Simulation summary

| Crystal | Case | Method | Remark | Binding energy to a neighboring Hf vacancy (positive = attractive) [eV] | Vacancy-assisted diffusion activation energy measured from the Hf self-diffusion value (difference of migration barriers, less the binding to the vacancy) [eV] |
|---|---|---|---|---|---|
| Rh-for-Hf substitution in amorphous Hf41Si11N48 | site average | RPBE on r²SCAN geometries | not checked against measurements; a learned potential made the glass; some hops differ from the host atom's; some hops don't start from their lowest state; sites were chosen for an easy hop of the host's atom | -0.90 | 0.04 |